DFT results

Within r2SCAN-D4//PBE0-D3(BJ), the gas-phase reaction SiH3OC(CF3)(CHC(CF3)(O)) → SiHOC(CF3)(CHC(CF3)(O)) + H2 (remark: not checked against measurements; a ground state's spin is unsure) is found to have a 298 K enthalpy of reaction of 116.1 kJ/mol. an isolated slab with 8 metal-atom layers built from bulk P42/nmc Hf0.5Zr0.5O2 in the (112) orientation (indexed on a 3.6 × 3.6 × 5.2 Å cell, Hf and Zr in alternate planes, with 1 H2O taken up on each face per 37 Å² cell) was studied in r2SCAN+rVV10 (remark: not checked against measurements; it may have no barrier to the lower form; only metastable), where its σ_surf along the 5.06 Å cell vector (tension-positive convention) equals -1.84 N/m, its surface stress τ transverse to the 5.06 Å unit-cell edge (τ > 0 tensile) equals 2.69 N/m and its magnitude of the surface stress f_xy (x along the 5.06 Å cell edge) equals 0.48 N/m. Within HISS + transition-state theory with r2SCAN prefactors, a-In-Ga-Zn-O (In:Ga:Zn = 1:4:1) containing an H_i defect (174-atom sample no. 5) (remark: a learned potential made the glass; the activation energy is too high, to judge by measurements; the highest saddle's energy is only estimated) is found to have a log10(D [cm²/s]) (q = +1, T = 100 °C) of -23.0, a log10(D [cm²/s]) (q = +1, T = 200 °C) of -18.3, a log10(D [cm²/s]) (q = +1, T = 300 °C) of -15.3 and a log10(D [cm²/s]) (q = +1, T = 400 °C) of -13.2. A Zn atom (bonded to 4 O; 2.63 Å from the defect) at an O vacancy holding two H (charge 0; as two H on metals; the missing O was bonded to 3 In and 1 Zn; nearest metals In at 1.9 Å, In at 2.5 Å, In at 2.5 Å, Zn at 2.6 Å and In at 3.6 Å) in amorphous oxide with a metal composition of In:Ga:Zn = 5:1:3 was studied in LAK on r2SCAN geometries (remark: such values missed their lab check; a learned potential made the glass), where its QCC C_Q for Zn-67 equals 30.7 MHz. A Si dangling bond (backed by three Si, a model of the Pb1 centre) near the interface of SiO2 on Si(001) (model 2) (1.1 Å into the Si from interface 2, total charge +1, reaction: Si-H + H on an anion → bare Si + H2) was studied in HSE06 + transition-state theory with a kT/h prefactor (remark: one path at one site in one model; the H2 is bound to the site; this method missed its lab check), where its common logarithm of the forward rate coefficient in s⁻¹, with zero-point correction, at 125 °C equals 6.5, its common logarithm of the forward rate coefficient in s⁻¹, with zero-point correction, at 400 °C equals 9.3, its log10 k_r (s⁻¹, ZPE-corrected, T = 125 °C) equals 8.8 and its log10 k_r (s⁻¹, ZPE-corrected, T = 400 °C) equals 10.7. Within ωB97X-D3(BJ), the reaction AlH(CH3)2(g) + SiH3N(CH3)2(g) → AlH(N(CH3)2)(CH3)(g) + SiH3CH3(g) is found to have an Al-N distance (new bond, first product) of 1.78 Å, a first-product Mayer bond order for the newly created Al–N bond of 1.17, a Hirshfeld stockholder charge on the first product's aluminum atom of 0.53 e, a r(Si–C) for the bond formed in the second product of 1.87 Å, a second-product Mayer bond order for the newly created Si–C bond of 1.10 and a partial atomic charge of silicon in the second product (Hirshfeld method) of 0.31 e. Cl_Ni in the outermost plane of δ-Ni2Si(100) (Ni termination) (axes b < a < c, Cl relaxes off the site) was studied in RPBE on rescaled rev-vdW-DF2 geometries (remark: the same calculation in rev-vdW-DF2 missed its lab check on pure metals; the clean slab may be magnetic; metastable, as the impurity lies lower away from the site), where its substitution energy with Cl referenced to HCl(g) − ½ H2(g) and Ni to ferromagnetic bulk Ni equals -0.10 eV. substitutional Mn (on Ti) at the (011) twin interface in Strukturbericht C54 TiSi2 (0.88 solute atoms per nm², with a the shortest axis and c the longest) was studied in PBEsol + Landauer transport (remark: the same calculation in r2SCAN missed its lab check on pure metals' clean boundaries; the solute hardly binds there; the solute's site lies off the boundary plane; what a magnetic solute adds depends strongly on the functional; the functionals differ on the solute's moment; may not be converged; its magnetic state is unsure), where its added area-specific resistance vs. the undoped boundary equals 0.286 fΩ m², its specific resistance equals 1.07 fΩ m², its average reflection probability R equals 39.5 % and its ballistic Landauer conductance per unit area equals 0.3698 ×10¹⁵ S/m². The reaction Si3H8(g) → SiH(SiH3)2* + H* (dissociative adsorption) at the two atoms of the upper terrace's last dimer (bare Si and bare Si) on clean Si(001)-2×1 with rebonded SB steps (4.73 nm² cell) was studied in r2SCAN+rVV10 (remark: this method missed its lab check on barriers; the steps were kept buckled, though a level form with spins is lower in some methods), where its activation barrier relative to the adsorbed state equals 0.53 eV, its apparent barrier referenced to separated reactants equals -0.33 eV, its reverse barrier equals 2.13 eV and its effective energy barrier (largest climb from any state to any later state on the path) equals 0.53 eV. Within r2SCAN + transition-state theory, H_i in low-density a-InGaZnO4 (ρ = 5.24 g/cm³) (168-atom sample no. 2) (remark: a learned potential made the glass; not checked against measurements) is found to have a H/D isotope effect on diffusivity (D_H/D_D) at 100 °C of 3.4, a H/D isotope effect on diffusivity (D_H/D_D) at 200 °C of 2.5, a H/D isotope effect on diffusivity (D_H/D_D) at 300 °C of 2.1 and a H/D isotope effect on diffusivity (D_H/D_D) at 400 °C of 1.9. An In atom (bonded to 4 O and 1 H; to 5 O without the defect; 2.00 Å from the defect) at an O vacancy holding one H (charge +1; as H on metal; the missing O was bonded to 1 In and 2 Ga; nearest metals Ga at 1.8 Å, In at 2.1 Å, Ga at 2.8 Å, Ga at 3.2 Å and Ga at 3.2 Å) in amorphous In-Ga-Zn oxide (In:Ga:Zn = 1:3:2) was studied in LAK on r2SCAN geometries (remark: such values missed their lab check, which had only other elements; a learned potential made the glass), where its ¹¹⁵In nuclear quadrupole coupling constant (C_Q) equals -137 MHz. Within B2GP-PLYP-D3(BJ)//ωB97X-D3(BJ), gaseous WOCl3⁻ (triplet, anion of: trichlorooxotungsten) (remark: the singlet is spin-contaminated, so the true gap is probably about twice this) is found to have a S–T gap E_singlet − E_triplet (without ZPVE) of 0.27 eV. A Zn atom (bonded to 4 O at 1.87 to 2.01 Å) in amorphous In-Zn oxide (In:Zn = 1:5) (defect-free, quenched sample 1) was studied in DFT (r2SCAN) (remark: such values missed their lab check; a learned potential made the glass), where its QCC C_Q for Zn-67 equals -19.4 MHz and its EFG tensor asymmetry equals 0.77. a free-standing (-101) slab of monoclinic (P21/c) HfO2 with 8 cation layers (with 1 × (O replaced by NH) on each face per 35 Å² cell) was studied in r2SCAN+rVV10 (remark: not checked against measurements), where its mean nearest-neighbor cation–anion distance in cation layer 1 from the surface (two-face average) equals 2.089 Å, its mean nearest-neighbor cation–anion distance in cation layer 2 from the surface (two-face average) equals 2.123 Å, its mean nearest-neighbor cation–anion distance in cation layer 3 from the surface (two-face average) equals 2.129 Å and its mean nearest-neighbor cation–anion distance in cation layer 4 from the surface (two-face average) equals 2.126 Å. CH2NCH/IrSi(011), Si-terminated, axes b < a < c was studied in r2SCAN+rVV10//rev-vdW-DF2 (remark: the same calculation in rev-vdW-DF2 missed its lab check), where its formation energy w.r.t. CH4(g) + NH3(g) + H2(g) equals 2.78 eV. the gas-phase reaction TaF4(NMe2) → TaF4 + NMe2 was studied in a collision-limit estimate on PBE0-D3(BJ) (remark: not checked against measurements), where its log10 of an upper bound on the high-pressure rate constant in s⁻¹ at 200 °C equals -18.4, its log10 of an upper bound on the high-pressure rate constant in s⁻¹ at 300 °C equals -11.8 and its log10 of an upper bound on the high-pressure rate constant in s⁻¹ at 400 °C equals -7.2. Within rev-vdW-DF2, Mo/N-terminated β-Mo2N(001) with adsorbed Mo(NH2)F is found to have a minimum Mo-Mo bond length between adsorbate and surface of 2.29 Å, a shortest F–Mo bond length between adsorbate and surface of 2.15 Å, a shortest N–Mo bond length between adsorbate and surface of 2.17 Å, an internal Mo-F bond length of the adsorbate of 2.04 Å, an internal Mo-N bond length of the adsorbate of 2.08 Å and an internal N-H bond length of the adsorbate of 1.03 Å. Within ωB97M-V//r2SCAN+rVV10, the reaction Ni* + CNCH3(g) → Ni(CNCH3)* at a top Ni atom (originally bonded to 5 Cl) on NiCl2(10-14) facet (1.44 nm² cell) (remark: not checked against measurements) is found to have an energy of reaction for ligand uptake of -0.99 eV. Within LAK + Landauer transport, the Σ5 (001) twist grain boundary in fcc Au (remark: the same calculation in r2SCAN missed its lab check) is found to have a specific resistance of 0.247 fΩ m², an average reflection probability R of 17.7 % and a ballistic Landauer conductance per unit area of 0.7157 ×10¹⁵ S/m². Within hybrid DFT (HSE06), a C_i-O_i pair in 4H-SiC [P63mc, No. 186] (4H polytype, charge +1, spin 1/2, about Cs symmetry, nucleus: Si with 4 C at 1.85 to 1.89 Å, 2.46 Å from the atom with the most spin, mean of 2 alike) (remark: the isotropic part lacks core polarization) is found to have a ²⁹Si isotropic hf coupling (A_xx + A_yy + A_zz)/3 of -37.6 MHz and an axial spin-dipolar term b of the ²⁹Si A-tensor (A∥ = a_iso + 2b) of -4.14 MHz. Within r2SCAN+rVV10, one Li atom on free-standing monolayer 1H-WS2 with a vacancy of one W and all its six S neighbours (at the transition state for passing through) is found to have an out-of-plane distance from the centre plane of the sheet of 0.00 Å, a Bader effective charge of Li, positive for electron loss of 0.87 e, a Hirshfeld magnetic moment of Li of 0.10 μ_B, a total magnetic moment of 5 μ_B, a shortest Li-W distance of 3.09 Å and a deformation energy of the sheet of 0.08 eV. Within DFT (r2SCAN), Ca-Ti co-doped wurtzite AlN with 8.33% Ca and 8.33% Ti on the cation sites ((0001) film at -1% biaxial strain, one quasi-random Al40Ca4Ti4N48 cell) (remark: not checked against measurements) is found to have a low-frequency dielectric constant for E ⊥ c, clamped cell of 8.88 and an ε_∥(0) for E ∥ c at fixed strain of 11.16. Within r2SCAN+rVV10, the reaction Mg(C5H5)2(g) → MgC5H5* + C5H5* (dissociative adsorption; MgC5H5 goes to the As atom and C5H5 to the Ga atom) at two bonded surface atoms (bare Ga and bare As) on clean GaAs(110) surface (1.35 nm² cell) (remark: this method missed its lab check on barriers; the saddle covers only part of the step) is found to have an activation barrier relative to the adsorbed state of 0.62 eV, an apparent barrier referenced to separated reactants of -0.19 eV, a reverse barrier of 0.50 eV and an effective energy barrier (largest climb from any state to any later state on the path) of 0.62 eV. Within a collision-limit estimate on CCSD(T)//PBE0-D3(BJ), the gas-phase reaction [ZnEtCl]2 → 2 ZnEtCl (remark: not checked against measurements) is found to have a log10 of an upper bound on the high-pressure rate constant in s⁻¹ at 200 °C of 10.2, a log10 of an upper bound on the high-pressure rate constant in s⁻¹ at 300 °C of 11.6 and a log10 of an upper bound on the high-pressure rate constant in s⁻¹ at 400 °C of 12.6.